## monoclinic GdLuNi4Al10 in C2/m, monoclinic
DFT-PBEsol results
mean Lu–neighbor distance (20 nearest neighbors): 3.348 angstrom
mean Gd–neighbor distance (20 nearest neighbors): 3.353 angstrom